Calculations on the reaction OH* + H* → O* + H2(g) (elimination from an adsorbed fragment; the group's H leaves with the other site's H) at two bonded surface atoms (In-OH and N-H) on otherwise clean InN(10-10) (1.61 nm² cell) with r2SCAN+rVV10 (remark: not checked against measurements; the path's product lies well above the lowest; the surface rearranged as it relaxed) yield an E$_{rxn}$ to fully separated products of 4.68 eV. With PBE0-D3(BJ) on r2SCAN+rVV10 geometries, we obtain for the reaction Zn-O + H2 → Zn-H + H-O of one molecule with one Zn-O bond in amorphous Zn2SiO4 (at one 1.94 Å bond picked as typical, with the attacked Zn bonded to 4 O, and the leaving O to 1 Si and 2 Zn at angles of 101° and 134° to the bond) (remark: the same calculation in r2SCAN+rVV10 missed its lab check on reaction energies; a learned potential made the glass; other bonds change too; the search is unsure in glasses with a metal; reducing the cations instead may be far more favourable) an overall reaction energy from the free gas molecule and guest-free glass to the product (negative if downhill) of 1.32 eV. Calculations on the reaction O-H* + WF6 → O-WF5* + HF (first ligand exchange) on α-Al$_{2}$O$_{3}$(0001) after chlorination, with 5.1 terminal Cl/nm² and 5.1 bridging OH/nm² (in-plane supercell area of 1.37 nm²) with RPBE//r2SCAN+rVV10 (remark: not checked against measurements) yield a ΔE$_{rxn}$ (separated reactants → separated products, best site found) of 3.40 eV. With PBE0-D3(BJ) on r2SCAN+rVV10 geometries, we obtain for the reaction Al-O + HF → Al-F + H-O of one molecule with one Al-O bond in amorphous MgAl$_{2}$O$_{4}$ network (single representative site, bond length 1.73 Å, nearest neighbors 4 O for the attacked Al and 2 Al and 2 Mg for the leaving O, whose other bonds lie at 118°, 127° and 130° to the breaking bond) (remark: the same calculation in r2SCAN+rVV10 missed its lab check on reaction energies; a learned potential made the glass; other bonds change too; the search is unsure in glasses with a metal; the molecule falls apart with no barrier; the attacked bond doesn't fully break) an overall reaction energy from the free gas molecule and guest-free glass to the product (negative if downhill) of -0.46 eV.